Simulation summary

Q: What does PBEsol ΔSCF on r2SCAN+rVV10 geometries give for a surface Si atom (bonded to H, 3 Co and 3 Si, and to Si of the adsorbate; 0.1 Å below the adsorbate-free surface's top heavy atom) beside reacted SiH3Cl (split into SiH3 (on Co and Si) and Cl (on Co and Si)) on adsorbate-free (111) surface of CoSi2 with Si/Co/Si as its top three atomic layers (surface coverage 0.91 nm⁻²) (remark: its lab check passed, but had no case like this; other products may be lower)?
A: The Si 2p3/2 binding energy (referenced to the Fermi level, calibrated to one measured line) is 99.61 eV and the binding energy offset of the silicon 2p3/2 photoemission peak from the substrate's own peak is 0.03 eV.

Q: What does ωB97X-D3(BJ) give for gaseous NiCpH (name: (cyclopentadienyl)hydridonickel)?
A: The charge on the Ni atom from Hirshfeld population analysis (HPA) is 0.24 e, the cyclopentadienyl Hirshfeld charge q(Cp) is -0.07 e, the Hirshfeld partial charge on the terminal hydrogen bound to the central nickel is -0.16 e, the unpaired spin population on nickel from Hirshfeld analysis is 1.63, the integrated spin density on the cyclopentadienyl moiety (Hirshfeld partitioning) is 0.32 and the Hirshfeld ρs of the terminal H at the central Ni is 0.05.